formula, space group, method, result
Re(10-10) deposited on hexagonal GaN(10-10), -, r2SCAN+rVV10, minimum distance across the interface d_min 1.97 angstrom; dipole potential step across the interface 0.234 eV
"CuAl2(211) deposited on TiN(100), fit 2", -, r2SCAN+rVV10, work of interfacial separation 1.44 J/m2; minimum distance across the interface d_min 2.00 angstrom; contact potential across the interface 1.49 eV
Fd-3m ScNi2(111) on P63/mmc Co(0001), -, r2SCAN+rVV10, work of interfacial separation 4.40 J/m2; minimum distance across the interface d_min 2.43 angstrom; contact potential across the interface -0.346 eV
W2CuAl5, P4/mmm, DFT (r2SCAN), bulk modulus 168 GPa